PET-MAD-S 1.6 (machine-learned potential) run on TaVC2 (space group R-3m, #166) finished: atomic volume = 10 Å³ per atom
r2SCAN meta-GGA run on ZnMgO2 (space group R-3m, #166), (10-10) face, 3.5 Å thick layer finished: E_vac − E_CBM = 3.7 eV
DFT (PBE) run on GaInSb2 (space group P3m1), (11-20) surface, 8.8 Å film finished: E_vac − E_CBM = 3.8 eV
PET-OMAD-S (machine-learned potential) run on MgS2 (space group R-3m, #166), (11-20) face, 4.0 Å thick layer finished: surface formation energy = 0.5 J m⁻²
SevenNet-l3i5 (machine-learned potential) run on MnP-type NiSi (space group Pnma), (001) surface, 8.3 Å film finished: surface formation energy = 1.6 J m⁻²
r2SCAN+rVV10 run on WSeTe (space group P63mc, #186), 2D sheet, 2 layers thick (remark: doubtful) finished: IP = 4.1 eV
DFT (PBEsol) run on Nb (space group Im-3m) finished: DOS within ~0.4 eV of E_F = 1.339 states/eV per atom
rev-vdW-DF2 run on RuAl (ruthenium monoaluminide), film with its surfaces parallel to the (110) planes, thickness: approx. 12 Å finished: theoretical bandgap = 0.0 eV
revPBE run on MgS (magnesium sulphide) (space group P63mc, #186), neutral Mg vacancy (V_{Mg}) (site 2 of 4), supercell of 48 atoms, under magnesium-rich conditions (remark: doubtful: it includes the strain energy of another functional's geometry) finished: formation enthalpy = 5.9 eV
DFT (PBEsol) run on LaSr (space group P-6m2, #187), (11-20) face, 9.6 Å thick layer finished: DOS within ~0.2 eV of E_F = 1.856 states/eV per atom
DFT (PBE) run on SnHfO4 (space group P21/m, #11), (010) face, 5.2 Å thick layer finished: surface formation energy = 1.5 J m⁻²
DFT (PBE) run on K4OI2 (space group I4/mmm), (100) surface, 5.4 Å film finished: E_vac − E_CBM = 1.7 eV
HSE06 hybrid DFT run on Cd3SSeTe (space group P3m1, #156), (11-20) face, 4.3 Å thick layer finished: IP = 6.2 eV
DFT (PBE) run on alpha-Hg3S2Cl2, substitutional As impurity at the S site (As_{S}), sublattice concentration 1/8 (remark: doubtful) finished: theoretical largest energy gap near the Fermi level = 0.796 eV; vs measured: undoped Hg3S2Cl2 (I213): band gap 2.56 eV (indirect)
PBE+D4 run on Ba3P4 (space group Fdd2, #43), (010) face, 9.2 Å thick layer (remark: doubtful: it includes the strain energy of another functional's geometry) finished: surface formation energy = 0.6 J m⁻²
DFT-LDA run on SnTiSe4 (space group P2/m, #10), 2D sheet, layer number N = 1 finished: DOS within ~0.2 eV of E_F = 0.214 states/eV per atom
DFT-LDA run on MgO (space group Fm-3m), (110) surface, 8.8 Å film finished: theoretical smallest valence-to-conduction band gap at the same k-point = 2.135 eV; vs measured: bulk MgO (Fm-3m): band gap 7.7 eV (direct, optical)
DFT (PBEsol) run on ZnSiN2 (zinc silicon nitride) (space group R-3m, #166), (11-20) face, 5.6 Å thick layer finished: surface formation energy = 1.7 J m⁻²
DFT-LDA run on Zr2Ge2SeS (space group P4mm, #99), neutral Se vacancy (V_{Se}), periodic cell with 24 atoms finished: mean radial shift ⟨Δr⟩ of the defect's first neighbours (negative if inward) = -0.011 Å, greatest distance moved by any host atom = 0.060 Å
DFT (PBEsol) run on PdNiSi (space group P3m1), (11-20) surface, 4.0 Å film finished: DOS within ~0.2 eV of E_F = 0.856 states/eV per atom
DFT (PBE) run on FeNi2 (space group I4/mmm), (100) surface, 6.3 Å film finished: DOS within ~0.2 eV of E_F = 1.002 states/eV per atom, spin polarization around the Fermi energy = -65.77 %, largest local magnetic moment (spin contribution) = 2.941 Bohr magnetons
revPBE run on Cu2Co (space group I4/mmm, #139), (110) face, 8.7 Å thick layer finished: DOS within ~0.2 eV of E_F = 0.825 states/eV per atom, spin polarization around the Fermi energy = -71.00 %, largest local magnetic moment (spin contribution) = 1.807 Bohr magnetons
DFT (PBEsol) run on AlB3N4 (space group Cm, #8) finished: alloy formation enthalpy from the P63mc parent compounds BN and AlN = 290.4 meV/atom
PET-OMAD-S (machine-learned potential) run on Hg2SeTe (space group R3m, #160), substitutional Zn impurity at the Hg site (Zn_{Hg}) (next to 1 Se and 3 Te), sublattice concentration 1/14 finished: ΔE_sub = -0.7 eV
MEAM (force field) run on Cu3Co (space group Pm-3m, #221) finished: B_0 = 152 GPa
DFT (PBE) run on NaRbClI (space group P4mm, #99), (110) face, 9.7 Å thick layer finished: E_vac − E_CBM = 1.9 eV
r2SCAN+rVV10 run on rocksalt yttrium mononitride (space group Fm-3m, #225) finished: B_0 = 173 GPa
DFT (PBE) run on Ni2Cu3CoRh2 (space group Fmm2, #42) finished: atomic volume = 12 Å³ per atom
WC run on Al5P3As2 (space group Cm), neutral P vacancy (site 3 of 3), 30-atom cell, from the pure elements (remark: doubtful: it includes the strain energy of another functional's geometry) finished: formation enthalpy = 4.0 eV
DFT (PBEsol) run on Hg2MgLi4Ge (space group R3m, #160), (11-20) face, 6.8 Å thick layer (remark: doubtful) finished: DOS within ~0.2 eV of E_F = 0.407 states/eV per atom
DFT (PBE) run on W3Mo2 (space group Fmmm), (010) surface, 9.0 Å film finished: DOS within ~0.2 eV of E_F = 0.848 states/eV per atom
DFT (PBE) run on Na2HCl (space group R-3m), S substituting for Cl, under -0.8% of biaxial strain in the (0001) plane ({111} on the underlying cubic axes), 1 in 7 finished: cell spin magnetic moment = 1 Bohr magnetons, largest local magnetic moment (spin contribution) = 0.836 Bohr magnetons